Simulation summary

Within LDA, Cs2Pd2PtSe4 in Fmmm, No. 69 (remark: doubtful) is found to have a harmonic average of the effective mass of holes over crystal directions of 1.613 m₀.